We ran r²SCAN on Y2ScGaN (space group P4/mmm) and found that its N(E) within ~0.4 eV of EF is 0.442 states/eV per atom.
When the point defect W_Si in zinc metasilicate ilmenite (1 in every 8 substituted) is calculated with r²SCAN, the a-axis lattice constant is 4.824 Å, the c-axis length is 13.78 Å, the mean dopant–neighbour distance over the 6 closest atoms is 2.010 Å and the relative variation of the volume per atom is 3.314 %.
When IrCo8Ni3 (space group P3m1, no. 156) is calculated with PET-OMat-S (machine-learned potential), the polycrystalline shear modulus in the Voigt-Reuss-Hill approximation is 98.53 GPa, the polycrystalline Young's modulus (Hill) is 247.3 GPa, the elastic stiffness c11 is 322.6 GPa, the elastic stiffness c12 is 113.0 GPa, the elastic stiffness c13 is 78.52 GPa and the elastic stiffness c33 is 330.9 GPa.
When the point defect V_Te[0] in Mo2SSe2Te (space group P3m1, no. 156) (24-atom simulation cell) is calculated with rMS-RPBEl, the calculated largest energy gap near the Fermi level is 0.497 eV and the calculated E_gap (HOMO-LUMO) is 0.497 eV.
We ran HSE on the point defect Bi_i[0] in InBiSe2 (space group R3m, no. 160) (supercell size: 28 atoms, reference: pure elements) (remark: doubtful: it includes the strain energy of another functional's geometry) and found that its defect formation enthalpy ΔHf is 1.17 eV.
We ran OFR2 on Y3Sc2Sb3 (space group P63/mcm) (remark: doubtful: it includes the strain energy of another functional's geometry) and found that its ΔEf is -1.02 eV atom⁻¹.
When ordered Sn0.75Si0.25O2 (space group P3m1, no. 156) is calculated with MACE-MPA-0 (machine-learned potential), the V/N is 26.1 Å³ per atom.
We ran r²SCAN on the point defect V_Mo[0] in Nb3W3Mo2 (space group R-3m, no. 166) (supercell size: 32 atoms, reference: pure elements) and found that its defect formation enthalpy ΔHf is 4.14 eV.
When ordered BaSn0.5Ge0.5 (space group P21/m, no. 11) is calculated with rev-vdW-DF2, the N(E) within ~0.4 eV of EF is 0.530 states/eV per atom.
When the point defect V_Ge[0] (next to 3 Ge, 3 Nb, 2 Si and 2 Ti) in TiSiNbGe3 (space group C2, no. 5) (36-atom simulation cell) is calculated with HSE12s, the N(E) within ~0.4 eV of EF is 0.295 states/eV per atom.
We ran HSE12 on the point defect V_Si[0] (site 1 of 4) in Ti5Nb5Si6 (space group Cm, no. 8) (48-atom simulation cell) and found that its N(E) within ~0.4 eV of EF is 0.495 states/eV per atom.
We ran AM05 on Cd substituting for Si in C40 CrSi2 (space group P6222) (1 in 18) and found that its calculated E_gap (HOMO-LUMO) is 0.000 eV.
We ran r²SCAN on a neutral He interstitial in LaRu2In2B (space group P4/mmm) (24-atom cell) and found that its N(E) within ~0.4 eV of EF is 0.398 states/eV per atom.
We ran r²SCAN+D3(BJ)-ATM on Cs2SnCl2At2 (space group I4/mmm, no. 139) and found that its calculated smallest valence-to-conduction band gap at the same k-point is 1.697 eV.
We ran HSE12s on Sc5CN4 (space group I4/m, no. 87) and found that its N(E) within ~0.4 eV of EF is 0.227 states/eV per atom.
When Hf4GaC2Te (space group Amm2, no. 38) is calculated with r²SCAN, the N(E) within ~0.4 eV of EF is 0.256 states/eV per atom.
We ran r²SCAN on a neutral Mo-on-Ta antisite (next to 10 Mo and 4 Ta) in Ta3Mo5 (space group I4mm) (32-atom cell, Mo-rich) and found that its defect formation enthalpy ΔHf is -0.39 eV.
When Sn4Si4CGe7 (space group Cm, no. 8) is calculated with r²SCAN, the calculated E_gap (HOMO-LUMO) is 0.000 eV.
We ran RS-DDH on In2Al2AsSb3 (space group P1, no. 1) and found that its calculated largest energy gap near the Fermi level is 0.629 eV and its calculated E_gap (HOMO-LUMO) is 0.629 eV.
We ran r²SCAN on the point defect Bi_W in scheelite-type barium tungsten oxide (space group I41/a, no. 88) (1 in every 4 substituted) and found that its calculated largest energy gap near the Fermi level is 2.537 eV and its calculated E_gap (HOMO-LUMO) is 0.000 eV.
In the lab, TiCo (Pm-3m) shows a band gap of 0 eV (a metal, no gap). We ran HISS on TiCo (space group Pnma, no. 62) and found that its calculated Eg is 0.00 eV.
We ran GGA-PBEsol on an ultrathin sheet of TiNbMoS6 (remark: doubtful: the average over energy may be far from the value at the Fermi level itself, and can even change the other way) and found that its N(E) within ~0.4 eV of EF is 0.631 states/eV per atom.
When HfPt8 (space group I4/mmm, no. 139) is calculated with HSE, the N(E) within ~0.2 eV of EF is 0.716 states/eV per atom.
When the (101) surface of TiNb2Ga4 (space group I4/mmm) (8.4 Å film) is calculated with r²SCAN, the N(E) within ~0.2 eV of EF is 0.583 states/eV per atom.